DFT results

Compound	Symmetry	Case	Functional	Remark	Result
4H-SiC	P63mc	Cl on C's site next to P on C's site, in its lowest form at each charge	DD-r2SCAN	not checked against measurements	P_min (q = -1, E_F at VBM), lowest principal value of the elastic dipole tensor P_ij (P > 0 for expansion) 35.8 eV; middle principal elastic dipole moment at charge -1, Fermi level at VBM (sign convention: positive expands the crystal) 37.9 eV; largest principal value of the elastic dipole tensor in charge state -1 with the Fermi level at the VBM (positive for lattice expansion) 45.3 eV
α-gallium(III) nitride	-	Sc on the Ga site complexed with a N vacancy, ground-state structure at each charge state q	DFT (r2SCAN)	not checked against measurements	lowest eigenvalue of the elastic dipole tensor in charge state 0 (positive for lattice expansion) -1.4 eV; median of the three elastic dipole tensor eigenvalues for the defect with charge 0 (positive when the crystal tends to expand) 2.4 eV; largest eigenvalue of the defect force-dipole tensor at charge 0 (positive when the defect expands the lattice) 7.5 eV
wurtzite AlN	P63mc	Hf on Al's site next to Li on Al's site, in its lowest form at each charge	DFT (r2SCAN)	not checked against measurements	P_min (q = +1, E_F at VBM), lowest principal value of the elastic dipole tensor P_ij (P > 0 for expansion) 12.4 eV; middle principal elastic dipole moment at charge +1, Fermi level at VBM (sign convention: positive expands the crystal) 14.1 eV; largest principal value of the elastic dipole tensor in charge state +1 with the Fermi level at the VBM (positive for lattice expansion) 16.2 eV
tetragonal germanium oxide	-	vanadium on the Ge site, ground-state structure at each charge state q	hybrid DFT (HSE06)	the supercell may bias an open shell's anisotropy; not checked against measurements	lowest eigenvalue of the elastic dipole tensor in charge state 0 (positive for lattice expansion) 0.6 eV; median of the three elastic dipole tensor eigenvalues for the defect with charge 0 (positive when the crystal tends to expand) 2.0 eV; largest eigenvalue of the defect force-dipole tensor at charge 0 (positive when the defect expands the lattice) 4.5 eV
c-boron nitride	-	Be on the B site complexed with a B vacancy, ground-state structure at each charge state q	DD-r2SCAN	the pair may not be bound; not checked against measurements	P_min (q = -2, E_F at VBM), lowest principal value of the elastic dipole tensor P_ij (P > 0 for expansion) 7.9 eV; middle principal elastic dipole moment at charge -2, Fermi level at VBM (sign convention: positive expands the crystal) 10.7 eV; largest principal value of the elastic dipole tensor in charge state -2 with the Fermi level at the VBM (positive for lattice expansion) 19.0 eV
ferroelectric orthorhombic hafnium dioxide	-	La on the Hf site complexed with an O vacancy, ground-state structure at each charge state q	hybrid DFT (HSE06)	the supercell may bias an open shell's anisotropy; not checked against measurements	lowest eigenvalue of the elastic dipole tensor in charge state 0 (positive for lattice expansion) 9.7 eV; median of the three elastic dipole tensor eigenvalues for the defect with charge 0 (positive when the crystal tends to expand) 12.5 eV; largest eigenvalue of the defect force-dipole tensor at charge 0 (positive when the defect expands the lattice) 14.3 eV
CuAu-I ordered In0.5Ga0.5As	P-4m2, #115	Te on the As site complexed with a Ga vacancy, ordered phase of the alloy, minimum-energy defect configuration at each q	hybrid DFT (HSE06)	not checked against measurements	P_min (q = -1, E_F at VBM), lowest principal value of the elastic dipole tensor P_ij (P > 0 for expansion) -3.2 eV; middle principal elastic dipole moment at charge -1, Fermi level at VBM (sign convention: positive expands the crystal) 0.2 eV; largest principal value of the elastic dipole tensor in charge state -1 with the Fermi level at the VBM (positive for lattice expansion) 0.8 eV
zinc-blende InP	F-43m	P on In's site next to P on In's site, in its lowest form at each charge	DFT (r2SCAN)	-	P_min (q = +2, E_F at VBM), lowest principal value of the elastic dipole tensor P_ij (P > 0 for expansion) -18.1 eV; middle principal elastic dipole moment at charge +2, Fermi level at VBM (sign convention: positive expands the crystal) -17.4 eV; largest principal value of the elastic dipole tensor in charge state +2 with the Fermi level at the VBM (positive for lattice expansion) 1.0 eV